{"formula": "orthorhombic AuCuPt4Sn2", "sg": "Amm2", "xc": "PET-OMat-S (machine-learned potential)", "lowest optical-branch frequency at the BZ center (negative for an imaginary mode) [cm-1]": 35.70}